compound, symmetry, functional, remark, calculated Eg [eV]
NaRa2O6Cl, Fm-3m, r2SCAN, doubtful: two programs disagree under PBEsol, 1.30